HSE06 with spin-orbit coupling where it matters, averaged at 300 K, over all directions gives tetragonal Ag2CdSiTe4 in I-42m, #121 a HSE06 mean hole effective mass mh* of 0.43 mₑ.
r2SCAN+rVV10 gives monoclinic Cu2Al2TeS3 in C2, #5 a crystallographic density Dx of 4.17 g/cm^3, an energy relative to the most stable decomposition products of 45 meV atom⁻¹ and a cohesive energy of 4.22 eV atom⁻¹.
r²SCAN gives orthorhombic Mg2CdZnO4 in Pmn21, #31 an E_form of -2.15 eV atom⁻¹.
r²SCAN gives orthorhombic Sc3TiN4 in Cmmm, #65 a net spin moment of 0.00 μB/atom.
r2SCAN+rVV10 predicts that monoclinic HoCl2F in C2/c, #15 has a mean atomic volume of 19.9 Å^3/atom.
r2SCAN+rVV10 predicts that K2ZnBr4 in P21/m has a G of 5 GPa and an E-modulus of 13 GPa.
r²SCAN gives the (001) surface of orthorhombic NaIrB in Fmmm, #69 a surface energy σ of 0.52 J/m2.
r²SCAN predicts that rhombohedral Hf2Os3Al in R-3m, #166 has a compression modulus of 236 GPa.